compound; case; method; remark; result
an O vacancy in a stack of orthorhombic Hf0.5Zr0.5O2 between W(001) electrodes; 1.9 Å from the electrode's outer plane at interface 2, at a site bonded to 1 W + 2 Zr, 7.5×10¹³ per cm²; GGA-PBEsol; "one site in one model; not checked against measurements"; "defect formation energy, E_F set by the metal electrode, μ from the total energy of the O2 molecule 5.31 eV; energy to transfer this site's O into an inner interstitial site of the electrode (negative if energetically favourable) 4.72 eV; relocation energy of oxygen from this site to the nearest interface (negative if favorable) 0.47 eV"
O on N's site in a stack of monoclinic HfO2(010) between TiN(001) electrodes with 7.5 more O per nm²; in the electrode's outer plane at interface 1, at a site bonded to 5 Ti, 9.4×10¹³ per cm²; HSE06; "one site in one model; not checked against measurements"; E_f at the electrode's E_F (O2 and N2 molecule references) -2.76 eV
O_i in an W(110)/a-HfO2/W(110) stack; N = 8.8×10¹³ cm⁻², inside the electrode at 3.4 Å from interface 1; GGA-PBEsol; "one site in one model; includes a wider rearrangement of the stack; not checked against measurements"; defect formation energy, E_F set by the metal electrode, μ from the total energy of the O2 molecule -0.09 eV
a Ta vacancy in a stack of amorphous HfO2 between TaN(001) electrodes; in the electrode's outer plane at interface 1, at a site bonded to 5 N + 1 O, 8.0×10¹³ per cm²; GGA-PBEsol; "one site in one model; not checked against measurements"; formation energy at the electrode's Fermi level (against bcc Ta) 0.66 eV
La on Zr's site in a stack of monoclinic ZrO2(010) between TiN(001) electrodes; distance to the outermost electrode plane 2.7 Å, interface 1, neighbours: 1 N, 6 O, sheet density 9.2×10¹³ cm⁻²; r²SCAN; "one site in one model; not checked against measurements"; formation energy E_form at the metal electrode's Fermi level (chemical potentials from dhcp La and hcp Zr) -0.19 eV
Ru on Al's site in a stack of amorphous Al2O3 between Ru(0001) electrodes; distance to the outermost electrode plane 2.0 Å, interface 1, neighbours: 3 O, 2 Ru, sheet density 10.5×10¹³ cm⁻²; GGA-PBEsol; "one site in one model; not checked against measurements"; formation energy at the electrode's Fermi level (against hcp Ru and fcc Al) 4.66 eV
O vacancy in a stack of amorphous Al2O3 sandwiched between Mo(110) electrodes, with an excess of 6.2 O per nm²; distance to the outermost electrode plane 1.2 Å, interface 2, neighbours: 1 Al, 3 Mo, sheet density 8.9×10¹³ cm⁻²; GGA-PBEsol; "one site in one model; not checked against measurements"; "defect formation energy, E_F set by the metal electrode, μ from the total energy of the O2 molecule 3.97 eV; energy to transfer this site's O into an inner interstitial site of the electrode (negative if energetically favourable) 2.78 eV; relocation energy of oxygen from this site to the nearest interface (negative if favorable) -0.08 eV"
O vacancy in amorphous HfO2 stack with Pt(111) electrodes; N = 9.9×10¹³ cm⁻², a-HfO2 site coordinated to 4 Hf, 9.4 Å from the electrode's outermost plane at interface 1; r²SCAN; "one site in one model; includes a wider rearrangement of the stack; a lone defect's would differ; not checked against measurements"; "defect formation energy, E_F set by the metal electrode, μ from the total energy of the O2 molecule 2.71 eV; energy to transfer this site's O into an inner interstitial site of the electrode (negative if energetically favourable) 3.73 eV"